DFT results

Task: estimate the HSE06 ΔSCF on r²SCAN geometries result for an O atom (of a hydroxyl; neighbours Ga at 1.98 Å (which has 5 O), In at 2.21 Å (5 O), In at 2.54 Å (6 O); H at 0.975 Å; 0.98 Å from the defect) at interstitial H (charge +1; as a hydroxyl; nearest metals Ga at 2.5 Å, In at 2.7 Å, In at 2.8 Å, Ga at 3.1 Å and In at 3.1 Å) in amorphous InGaZnO4 (remark: a learned potential made the glass; without the cell's charged background, about 0.2 eV higher per unit of positive charge).
Answer: ΔEB(O 1s) with respect to the pristine-film O average 1.98 eV

Q: What does rev-vdW-DF2 give for the surface reaction SiClI_ads → SiCl_ads + I_ads on NiSi(111), Ni/Si termination (remark: this method missed its lab check; the surface itself rearranges; a bond is so stretched that an adsorbate may be little more than its pieces; the saddle has no imaginary mode on a rigid slab; the barrier may be too low, as DFT didn't follow the whole path)?
A: The energy barrier for the surface reaction from the adsorbed initial state is 0.03 eV.